Computed values

We ran r2SCAN+rVV10 on the reaction O-H* + MoO2Cl2 → O-MoO2Cl* + HCl at a full inhibitor layer of pyridine (bound by pyridine → C5H4N* + H*; 2.0 per nm²), less one molecule per cell, on amorphous MoO$_3$ with an OH density of 4.1 nm⁻², as a model of native Mo oxide (1.46 nm² surface unit cell) (remark: not checked against measurements; a structure isn't fully relaxed; one patch of a glass that a learned potential made) and found that its reaction energy (from the separated reactants to the adsorbed products) is -1.14 eV.

When the reaction Ru(tmm)(CO)3 → RuC6H6O2* + CO* (Ru(tmm)(CO)3 = tricarbonyl(trimethylenemethane)ruthenium) on Mo(110), with half a layer of O in threefold hollows (2×1) (1.12 nm² cell) is calculated with optB88-vdW//r2SCAN+rVV10 (remark: r2SCAN+rVV10 missed its lab check on barriers), the transition-state energy (relative to the separated reactants) is -0.41 eV.

When the reaction [C8H17S]* + RuO4 → [C8H17S]ORuO3* at a full inhibitor layer of 1-octanethiol (bound by OctSH → C8H17S* + ½ H2; 5.7 per nm²) on clean (0001) surface of ruthenium (1.57 nm² surface unit cell) is calculated with rev-vdW-DF2//r2SCAN+rVV10 (remark: not checked against measurements; other bonds change too), the reaction energy (from the separated reactants to the adsorbed products) is -2.07 eV.

When Mo(CO)6 adsorbed on a full inhibitor layer of butanoic acid (bound by nPrCOOH → C4H7O2* + ½ H2; 5.6 per nm²), less one molecule per cell, on clean TiN(100) surface (10 Pa gas pressure, 1.78 nm² cell) is calculated with transition-state theory on optB88-vdW//r2SCAN+rVV10 (remark: not checked against measurements; with estimated vibrations), the log10 of the equilibrium fractional coverage by the intact molecule, ignoring reactions (250 °C) is -8.1.